DFT results

Neutral antisite Nb on the Ga sublattice in GaNb2C (R-3m, #166) (28-atom supercell, referenced to the pure elements) was studied in HSE06 hybrid DFT (remark: doubtful: it includes the strain energy of another functional's geometry), where its formation energy equals -0.15 eV.
Within DFT-LDA, a substitutional Co impurity at the Cu site in Al6Cu (I4/mmm, #139) (substituted fraction x = 1/5) (remark: doubtful: it includes the strain energy of another functional's geometry) is found to have a substitutional energy of -0.97 eV.
Within vdW-DF, a substitutional Ir impurity at the Rh site in Rh2CrSe4 (P-1, #2) (substituted fraction x = 1/8) (remark: doubtful: it includes the strain energy of another functional's geometry) is found to have a substitutional energy of 0.80 eV.
Within PET-OMat-S (machine-learned potential), IrRuBaGe2 (I-4m2, #119) is found to have a V/N of 21.7 Å3/atom.
Al2VTi3N2 (P3m1, #156) was studied in DFT (PBEsol), where its ΔHf equals -1.19 eV per atom.
Within HSE06 hybrid DFT, a substitutional Co impurity at the Fe site (site 2 of 2) in HFeO2 (P1, #1) (substituted fraction x = 1/16) (remark: doubtful: the run may have ended in a false, metastable or unconverged electronic or spin state) is found to have a theoretical largest Eg near the Fermi energy of 1.802 eV, a theoretical gap between the highest occupied and lowest unoccupied levels of 1.802 eV and a total magnetization of the cell of 3 Bohr magnetons.
Ba2Al7Ge (P-4m2) was studied in r2SCAN meta-GGA, where its D(E) averaged from about 0.4 eV below to about 0.4 eV above EF equals 0.260 states/eV per atom.
Within rev-vdW-DF2, a (100) slab of ZrSe2 (Pca21, #29) (6.7 Å thick film) (remark: doubtful: it includes the strain energy of another functional's geometry) is found to have a specific surface energy of 0.90 J m⁻².
Within r2SCAN meta-GGA, a neutral Ni vacancy (site 1 of 3) in Ni7Sn (P-6m2) (24-atom cell) is found to have a D(E) averaged from about 0.4 eV below to about 0.4 eV above EF of 1.058 states/eV per atom, a spin polarisation of the electronic states near the Fermi level of -62.12 %, a total magnetization of the cell of 10.36 Bohr magnetons and a maximum local spin moment of 0.847 Bohr magnetons.
Within DFT (PBEsol), the (100) surface of MoCr4 (I4/m) (6.5 Å film) is found to have a specific surface energy of 3.52 J m⁻².
Within rMS-RPBEl, a (10-11) slab of Sn4Cu2Pd (R-3m, #166) (7.3 Å thick film) is found to have an E_vac − EF of 4.10 eV.
Within DFT (PBEsol), the (010) surface of Ag3O4 (P21/c) (13.8 Å film) is found to have a specific surface energy of 1.06 J m⁻².
Within EV93, a (10-10) film of La6AlSb2 (about 7 Å thick (on the ordered crystal's own axes), with Lu for the outermost La) is found to have a theoretical band gap of 0.00 eV.
Within PBE0-1/3, GaAl3In6P10 (Pm, #6) is found to have a theoretical band gap of 3.10 eV.
A neutral vacancy on the Cu sublattice (4-fold site) in Cu3AgSr2P4 (P-4m2, #115) (30-atom supercell) was studied in r2SCAN+SOC, where its D(E) averaged from about 0.4 eV below to about 0.4 eV above EF equals 0.378 states/eV per atom.
A (100) slab of ZnHg3CdSe5 (Imm2, #44) (8.5 Å thick film) was studied in SG4, where its theoretical band gap equals 0.80 eV.
Within r2SCAN meta-GGA, a (001) slab of CoPSe (P213, #198) (8.3 Å thick film) is found to have a mean NN distance of 2.224 Å, a vertical distance between the film's topmost and bottommost nuclei of 6.973 Å and a shortest interatomic distance of 2.135 Å.
Within HSE06 hybrid DFT, Al3NiCeSi (Cm, #8) (remark: doubtful: the average over energy may be far from the value at the Fermi level itself, and can even change the other way) is found to have a D(E) averaged from about 0.4 eV below to about 0.4 eV above EF of 0.551 states/eV per atom.
A neutral vacancy on the Cl sublattice in WLuO4Cl (P-1, #2) (42-atom supercell, referenced to the pure elements) was studied in mBEEF (remark: doubtful: it includes the strain energy of another functional's geometry), where its formation energy equals 3.21 eV.
A substitutional Cd impurity at the La site in delafossite CuLaO2 (R-3m, #166) (substituted fraction x = 1/8) was studied in DFT (PBEsol), where its theoretical largest Eg near the Fermi energy equals 2.236 eV and its theoretical gap between the highest occupied and lowest unoccupied levels equals 0.000 eV.
Within DFT (PBEsol), a (010) slab of Al4Cu5Co (C2/m, #12) (4.0 Å thick film) is found to have a specific surface energy of 1.57 J m⁻².
Within HISS, the (010) surface of Sr2SiO4 (Fddd) (5.1 Å film) is found to have a CBM depth below vacuum of 1.87 eV.
A (10-10) slab of Zn3S2Te (P63mc, #186) (3.4 Å thick film) was studied in HSE03+SOC, where its CBM depth below vacuum equals 3.39 eV.
An ultrathin sheet of PtLi2Br6 (P-31m, #162) (layer count 3) was studied in rVV10, where its cleaving energy equals 0.25 J m⁻².